bare Cu(111), reaction Ru(EtCp)2 → C14H17Ru* + H* (by C-H scission; Ru(EtCp)2 = bis(ethylcyclopentadienyl)ruthenium) at a full inhibitor layer of isopropanol (bound by iPrOH → C3H7O* + ½ H2; 3.4 per nm²), less one molecule per cell,, 1.48 nm² cell by r2SCAN+rVV10 (remark: the inhibitors move aside, over an unknown barrier) -> atoms-in-molecules (AIM) charge of the reacting Cu atom at the transition state 0.19 e, atoms-in-molecules (AIM) charge of the reacting C atom at the transition state -0.28 e, atoms-in-molecules (AIM) charge of the reacting H atom at the transition state -0.07 e